DFT results

[HSE06-D3(BJ)//r2SCAN+rVV10] amorphous SiO2 with 4.1 OH per nm², 1,2,4-triazole adsorbed, 1.45 nm² cell (remark: not checked against measurements; one patch of a glass that a learned potential made; the slab has a lower form): molecular adsorption energy (negative if bound) = -1.24 eV